First-principles data

Q: What does PBE give for HgMnSi (F-43m, #216) (remark: not the ground state)?
A: The net magnetization is 1.48 μB per atom.

Task: estimate the rSCAN result for WReS4 (P-6m2, #187) (P = 6 GPa).
Answer: net magnetization 0.10 μB per atom

Task: estimate the LDA+U result for BaSrCrBiO6 (F-43m).
Answer: net magnetization 0.11 μB per atom

Q: What does PBE give for Na2MnZnBi2 (P-4m2, #115)?
A: The net magnetization is 0.00 μB per atom.

Task: estimate the LDA result for RuNbO4 (Cmmm, #65) (+2.25% shear deformation between [100] and [010]).
Answer: net magnetization 0.12 μB per atom

Task: estimate the PBEsol result for ReNiAs (F-43m, #216) (using the ReNiSb cell parameters).
Answer: net magnetization 0.62 μB per atom

Q: What does LDA give for NiCl2 (P-3m1, #164) (P = 3 GPa)?
A: The net magnetization is 0.67 μB per atom.

Task: estimate the PBEsol result for MnZnO3 (R32, #155) (biaxial ε∥ = +3%, (0001) plane).
Answer: net magnetization 0.00 μB per atom

Q: What does PBE+U give for Na3CuVO4 (Cmcm, #63)?
A: The net magnetization is 0.00 μB per atom.

Task: estimate the r2SCAN result for CuZnV2O7 (C2).
Answer: net magnetization 0.09 μB per atom

Q: What does PBE+U give for HgMnFeO4 (Pc, #7)?
A: The net magnetization is 0.00 μB per atom.

Q: What does r2SCAN give for ScFeO3 (Cc)?
A: The net magnetization is 0.00 μB per atom.

Q: What does PBE give for a freestanding sheet of MnFeTe2 (uniaxially strained in-plane by +2%, normal to a shortest lattice vector)?
A: The net magnetization is 0.94 μB per atom.

Q: What does PBEsol give for CuFePt2F12 (P-1)?
A: The net magnetization is 0.31 μB per atom.

Task: estimate the LDA result for WMo2ReS8 (P3m1, #156).
Answer: net magnetization 0.00 μB per atom

Task: estimate the RPBE result for Fe2CoPd (P4/mmm, #123) (uniaxial strain ε = +1.6% along [100]).
Answer: net magnetization 2.00 μB per atom